DFT results

r²SCAN+rVV10 predicts that CaPa₂Se₆ [C2/m] has a computed Eg^dir of 1.67 eV and a computed band gap including spin-orbit coupling of 1.49 eV.
HSE06 predicts that KGe₂Cl₅ [I4/mcm] has a computed Eg^dir of 3.62 eV and a computed band gap including spin-orbit coupling of 3.49 eV.
HSE06 predicts that BaGa4O7 [Pmn21] has a computed Eg^dir of 4.58 eV and a computed band gap including spin-orbit coupling of 4.58 eV.
HSE06 predicts that Sc₄OsCl₄ [C2/c] has a computed Eg^dir of 1.46 eV, a computed band gap including spin-orbit coupling of 1.30 eV and a computed direct gap Eg,dir with spin-orbit coupling included of 1.34 eV.
HSE06 predicts that FrTl₂Cl₃ [I4/mmm] has a computed Eg^dir of 3.98 eV, a computed band gap including spin-orbit coupling of 3.72 eV and a computed direct gap Eg,dir with spin-orbit coupling included of 3.72 eV.
HSE06 gives CeYCl₅ [P2₁/m] a computed Eg^dir of 1.42 eV.
HSE06 gives Na₂UO₂Cl₄ [C2/m] a computed Eg^dir of 4.11 eV, a computed band gap including spin-orbit coupling of 3.82 eV and a computed direct gap Eg,dir with spin-orbit coupling included of 3.85 eV.
HSE06 predicts that IrSBr [Pmmn] has a computed Eg^dir of 1.15 eV, a computed band gap including spin-orbit coupling of 1.22 eV and a computed direct gap Eg,dir with spin-orbit coupling included of 1.29 eV.
HSE06 gives C₁₆H₁₀N₄O₄ [P-1] a computed Eg^dir of 4.09 eV and a computed band gap including spin-orbit coupling of 4.09 eV.
In the lab, KIO3 (P1) shows an optical gap of 4.02 eV (single crystal, 298 K, optical absorption edge). HSE06 gives rhombohedral KIO3 [R3m] a computed Eg^dir of 3.63 eV, a computed band gap including spin-orbit coupling of 3.39 eV and a computed direct gap Eg,dir with spin-orbit coupling included of 3.39 eV.
HSE06 gives In₅Br₄Cl [R-3m] a computed Eg^dir of 1.58 eV and a computed band gap including spin-orbit coupling of 1.53 eV.
HSE06 predicts that Li₆AtBr₅ [C2/m] has a computed Eg^dir of 5.07 eV, a computed band gap including spin-orbit coupling of 4.45 eV and a computed direct gap Eg,dir with spin-orbit coupling included of 4.47 eV.